{"formula": "cubic PbHfO3", "sg": "Pm-3m", "xc": "HSE06", "formation energy from the elements [eV atom⁻¹]": -2.52}